[r²SCAN+rVV10] S-adsorbed Ru(101̄0) (θ = 17.4 S/nm², initially adsorbate-free surface), cell area 0.92 nm² (remark: a rebuilt layer, which a real surface needn't reach; from a provisional projection; r2SCAN+rVV10's magnetism here may be an artefact): mean ICOHP of the intact back bonds to Ru before the modification (lifted surface Ru bonded to 4 S of the added atoms) = -1.53 eV, mean ICOHP of the intact back bonds to Ru after the modification (lifted surface Ru bonded to 4 S of the added atoms) = -0.72 eV